Computed values

Within WC, MgAu2Ga (P63/mmc) (+1.5% (11-20) biaxial strain, out-of-plane dimension fixed) is found to have a density of electronic states g(E) within roughly 0.2 eV on either side of the Fermi level of 0.223 states/eV per atom, a strain energy of 5.927 meV atom⁻¹ and an avg. in-plane stress (+ = tension) of 3.405 GPa. Gd2CN2O2 (P-3m1) (biaxially strained by +1.5% in the (0001) plane) was studied in r2SCAN, where its V/N equals 14.8 Å^3/atom. SeOCl2 (P21/m) (at 1 GPa) was studied in r2SCAN+D3(BJ), where its median optical transition energy equals 6.016 eV. Within r2SCAN, Mn4HgO5 (I4/m) (opposite spins on successive (001) layers) is found to have a density of electronic states g(E) within roughly 0.4 eV on either side of the Fermi level of 0.254 states/eV per atom, a maximum local spin moment of 4.418 μB and a ΔE vs. FM start of -34.77 meV per Mn atom. FeCo3Au3 (Cm) was studied in MACE-MPA-0 (machine-learned potential), where its V/N equals 14.5 Å^3/atom. A two-dimensional structure of Sn2GeSe6 (under an in-plane biaxial strain of -0.5%) was studied in r2SCAN, where its theoretical Eg (direct) equals 0.667 eV. TiN (titanium nitride) (P-6m2) was studied in r2SCAN, where its net magnetization equals 0.38 Bohr magnetons per atom. SrCaCo2In8 (Pmm2) was studied in optB88-vdW, where its theoretical bandgap energy equals 0.00 eV. Within TASK, C8H6Se2 (P21/c) (constrained to the C8H6S2 lattice) is found to have an orientationally averaged effective hole mass (harmonic average) of 3.199 m0. Within r2SCAN+D3(BJ), Ti2Sn3S2Se8 (P3m1) is found to have a V/N of 24.0 Å^3/atom. Within PET-MAD-S 1.6 (machine-learned potential), Ir4Mg3Si (I4/mmm) (constrained to the Ir4Zn3Si lattice) is found to have a G_VRH of 125.2 GPa, an E_VRH of 315.7 GPa, an elastic stiffness coefficient c11 of 402.4 GPa, an elastic stiffness coefficient c12 of 135.1 GPa, an elastic stiffness coefficient c13 of 142.0 GPa and an elastic stiffness coefficient c33 of 345.8 GPa. Within r2SCAN, Ba2LaAcO4Br2 (Amm2) is found to have a median optical transition energy of 8.569 eV. Within PBEsol+DMFT, LaNiO3 (R-3c) (under uniaxial strain of +2.4% in the [1-100] direction, other dimensions fixed) is found to have a largest long-lived d-shell local moment in the paramagnetic state of 0.574 μB, a max. instantaneous d moment of 1.359 μB and a quasiparticle mass enhancement factor m*/mb of 2.728. Within HSE06, CdSnZn2O4 (P2/m) is found to have a theoretical Eg (direct) of 1.858 eV and a median optical transition energy of 5.337 eV. WC-type ruthenium monoboride (pressure: 3 GPa) was studied in HSE06, where its density of electronic states g(E) within roughly 0.2 eV on either side of the Fermi level equals 0.186 states/eV per atom and its mean magnitude of the group velocity on the Fermi surface equals 9.600 10⁵ m/s. ordered Al0.5Ga0.5Te (Cm) (biaxially strained by +3% in the (001) plane) was studied in GLLB-SC (remark: doubtful), where its CBM effective mass equals 0.14 m0.